Computed values

r2SCAN on HSE06 geometries gives a vanadium interstitial defect in diamond cubic Si (charge +2, spin 3/2, about Td symmetry, nucleus: Si with 4 Si at 2.34 to 2.42 Å and 1 V at 2.48 Å, 2.48 Å from the atom with the most spin, mean of 4 alike) a spin density integrated over the atom's Voronoi cell of 0.022 electrons.
r2SCAN on HSE06 geometries predicts that a Si vacancy (V_{Si}) in β-N4Si3 [P63/m, No. 176] (charge 0, spin 1, about Cs symmetry, nucleus: Si with 4 N at 1.71 to 1.74 Å, 1.71 Å from the atom with the most spin, mean of 2 alike) has a spin density integrated over the atom's Voronoi cell of 0.001 electrons.